## GeInRh$_{2}$ in Pmmn
r2SCAN results
resistivity times mean free path along worst axis: 24.5 ×10⁻¹⁶ Ω m²

## GaIn$_{3}$Yb$_{2}$ in P3m1
r2SCAN results
resistivity times mean free path along worst axis: 72.0 ×10⁻¹⁶ Ω m²

## Fe$_{9}$Hf$_{2}$La in R$\bar{3}$m
r2SCAN results
resistivity times mean free path along worst axis: 26.7 ×10⁻¹⁶ Ω m²
spin polarisation of current: 21 %

## Ni$_{12}$Ti$_{3}$Zn in P4/mmm
r2SCAN results
resistivity times mean free path along worst axis: 98.8 ×10⁻¹⁶ Ω m²
spin polarisation of current: 2 %

## B$_{5}$Ni$_{12}$Sn in Immm
r2SCAN results
resistivity times mean free path along worst axis: 18.6 ×10⁻¹⁶ Ω m²

## Mg$_{4}$Pd$_{3}$ in R$\bar{3}$
r2SCAN results
resistivity times mean free path along worst axis: 12.3 ×10⁻¹⁶ Ω m²

## FeGa$_{6}$La in P4/mmm
r2SCAN results
resistivity times mean free path along worst axis: 25.6 ×10⁻¹⁶ Ω m²

## MoNi$_{2}$W in Pm
r2SCAN results
resistivity times mean free path along worst axis: 13.1 ×10⁻¹⁶ Ω m²

## Ni3Pd4Cu2 in C2/m
r2SCAN results
resistivity times mean free path along worst axis: 14.4 ×10⁻¹⁶ Ω m²
spin polarisation of current: 53 %

## Ca$_{5}$Pd$_{2}$ in C2/c
r2SCAN results
resistivity times mean free path along worst axis: 35.0 ×10⁻¹⁶ Ω m²

## Rh$_{6}$Si$_{4}$Sr in P$\bar{6}$m2
r2SCAN results
resistivity times mean free path along worst axis: 22.7 ×10⁻¹⁶ Ω m²

## CoMn$_{2}$Pt$_{8}$ in C2/m
r2SCAN results
resistivity times mean free path along worst axis: 19.9 ×10⁻¹⁶ Ω m²
spin polarisation of current: 5 %